Compound & Symmetry & System & Functional & Remark & Result \\
\hline
F-covered amorphous HfO$_2$ (6.7 F atoms/nm²) & - & reaction Hf* + F* + SiCl4(g) → HfCl* + SiFCl3(g) at a top Hf atom (originally bonded to 5 F and 1 O), 1.19 nm² cell & HSE06-D3(BJ)//r²SCAN+rVV10 & not checked against measurements; one patch of a glass that a learned potential made; the surface is metastable, as it has a lower form & energy of reaction for ligand uptake -0.38 eV \\
reaction GeCl$_3$Br(g) + e⁻ → GeCl$_3$(g) + Br⁻(g) & - & - & B2GP-PLYP-D3(BJ)//ωB97X-D3(BJ) & not checked against measurements & thermochemical reaction threshold ΔE(0 K) -0.04 eV \\
4H-SiC(0001), with one OH on each top Si atom & - & band of the torsion of OH bonded to Si (mixed with the motion of the slab's own bonds; 7 modes per cell), 1.0 nm² cell & r²SCAN+rVV10 & an idealized termination; less sure, as it couples to atoms that were held & weight of the assigned motion in the band 63 % \\
gas-phase dissociation HCOOMe → CH3OCO + H & - & parent molecule: methyl formate & ωB97M-V//ωB97X-D3(BJ) & not checked against measurements & bond dissociation energy at 0 K 4.22 eV \\
HfF$_4$(100) surface & - & reaction Hf(CH3COO)3* + F* → Hf vacancy + HfF(CH3COO)3(g) at a top Hf atom (originally bonded to 6 F), 1.52 nm² cell & ωB97M-V//r²SCAN+rVV10 & not checked against measurements & desorption energy of the etching product 5.65 eV \\
wurtzite AlN with Zn on 8.33% of the cation sites and Si on 8.33% of the cation sites & - & (0001) film at 0% biaxial strain, one quasi-random Al40Zn4Si4N48 cell, uniform polarization reversal through the layered hexagonal structure & HSE06 on r²SCAN+rVV10 geometries & - & computed band gap (at the transition state) 4.5 eV \\
the gas-phase dissociative electron attachment e⁻ + AlMe(NiPr2) → Al(NiPr2) + CH3⁻ & - & - & ωB97M-V//ωB97X-D3(BJ) & not checked against measurements & thermochemical reaction threshold ΔE(0 K) 1.46 eV \\
rutile TiO2 & - & (001) film at +0.5% biaxial strain, space group I212121 & HSE06 on r²SCAN+rVV10 geometries & not checked against measurements; its symmetry isn't settled & computed band gap 3.4 eV \\
the gas-phase dissociation Cu(acac)(PF3) → Cu(acac) + PF3 & - & acac: acetylacetonato & B2GP-PLYP-D3(BJ)//ωB97X-D3(BJ) & not checked against measurements & bond dissociation energy at 0 K 1.59 eV \\
gaseous Co(O2CH)⁻ & - & quartet, rearranged, anion of: (formato)cobalt & ωB97X-D3(BJ) & - & charge on the Co atom from Hirshfeld population analysis (HPA) -0.38 e; Co Hirshfeld spin population 2.93 \\
non-polar orthorhombic (Pbcn) HfO2 with V on 6.25% of the cation sites and N on 3.12% of the anion sites & - & stress-free, one quasi-random Hf30V2O62N2 cell & PBEsol & not checked against measurements & pseudocubic short-axis length 4.883 Å; intermediate pseudocubic lattice parameter 5.166 Å; longest pseudocubic axis 5.703 Å \\
cubic diamond (C) & - & Li$_{i}$ defect, charge -1, no free-carrier scattering, 1e20 defects/cm³ & HSE06 (partly with r²SCAN force constants) + T-matrix and Boltzmann transport & the same calculation in r2SCAN missed its lab check on dopants that give free carriers; from a small supercell, whose images affect the defect strongly & lattice thermal conductivity at 300 K with a boundary scattering length of 20 nm 64.1 W m-1 K-1; lattice thermal conductivity at 300 K with a boundary scattering length of 100 nm 179 W m-1 K-1; lattice thermal conductivity at 300 K with a boundary scattering length of 1000 nm 424 W m-1 K-1 \\
Ca$_4$Pd$_4$Si$_3$ & C2/c & r2SCAN structure, axes b < c < a & PBEsol + Boltzmann transport with a constant relaxation time & the same calculation in r2SCAN missed its lab check on Hall coefficients for a constant mean free path & direction-averaged ordinary low-field Hall coefficient R$_H$ at 295 K (negative for electrons) 2.71 ×10⁻¹⁰ m³/C \\
aqueous HF + Si(OH)$_3$(OBF(OH)) reaction that gives BF$_2$(OH) + Si(OH)$_4$ & - & undissociated molecules at 1 mol/L in pure water, no explicit solvent & PBE0-D3(BJ)/SMD//B3LYP-D4 & ωB97M-V favors borates' fluorination far too much, to judge by measurements; the continuum hydrates HF too weakly & ΔG of reaction (25 °C) -17.0 kJ mol⁻¹ \\
gaseous PdO⁻ & - & doublet, anion of: palladium monoxide & ωB97X-D3(BJ) & - & charge on the Pd atom from Hirshfeld population analysis (HPA) -0.32 e; charge on the O atom from Hirshfeld population analysis (HPA) -0.68 e; Pd Hirshfeld spin population 0.26; O Hirshfeld spin population 0.74 \\
Ta(CH$_3$O)$_2$(NH)* + CH$_3$O* formation from Ta(CH$_3$O)$_3$(NH)* on the (10-11) plane of ε-TaN with a terminating N layer & - & - & rev-vdW-DF2 & - & TS Ta···O distance (bond cleavage) 2.85 Å; imaginary frequency of the transition state (magnitude, rigid slab) 141 1/cm; net QTAIM charge on the adsorbate in the transition state -0.55 e; ZPE(TS) − ZPE(reactant state) -0.05 eV \\